compound	symmetry	case	method	remark	result
CaF2	Fm-3m	Ag migration by the interstitial mechanism, path: the lowest for long-range travel, charge 0	DFT-r2SCAN	the supercell may bias an open shell's anisotropy; not checked against measurements	strain derivative of the migration barrier for biaxial strain in the (001) plane (tensile positive), minimum over orientations -6 meV/%; biaxial strain sensitivity of the activation energy for migration, (001) plane, tension positive, signed maximum over orientations 5 meV/%; (∂E_m/∂ε)_min over orientations, uniaxial stress along [110], tension positive -30 meV/%; largest (most positive) strain coefficient of the migration energy among orientations, under uniaxial tension along [110] 34 meV/%
substitutional nitrogen (N_O) with additional hydrogen near the a-HfO2/a-InGa3Zn2O8 heterointerface	-	distance from interface 1 into the amorphous InGa3Zn2O8: 2.3 Å	DFT-HSE06	one site in one model; the passivant doesn't stay bonded at the defect; its depth differs with its charge	net spin moment, q = +6 0.00 μB
TiN(111)/o-Hf0.5Zr0.5O2/TiN(111) capacitor	-	Zr atom (bonded to 3 N at 2.21 to 2.26 Å and 1 O at 2.35 Å; 0.2 Å from the defect's centre; in the electrode's outer plane that the polarization points towards) at a Ti vacancy (in the electrode's outer plane that the polarization points towards) in a stack	r2SCAN ΔSCF	atoms' shifts narrowly missed their lab check; one small model of the interface; atoms move off their sites; the stack's own moments are left out; without the defect, a final state screened by an electron from the metal, up to 1 eV under the poorly screened one	change in the same atom's Zr 3d binding energy on introducing the defect -1.55 eV
zinc-blende carborundum	-	substitutional Cu on the Si site, M_tot = 2 μ_B at q = -1, M_tot = 1 μ_B at q = -2	DFT-HSE06	the spin is unsure; from an extrapolated curve; such barriers missed their lab check, and real ones can be far lower	electron capture barrier E_b (classical, CCD, initial charge state q = -1) 0.00 eV